Computed values

monoclinic ZrWSn$_{2}$Se$_{6}$S$_{2}$ (C2/m) by r²SCAN+D3(BJ)-ATM (remark: doubtful: the cell and its end members may not have kept one structure) -> energy of mixing from ZrWSn2S8 and ZrWSn2Se8 in the C2/m structure 5.024 meV/atom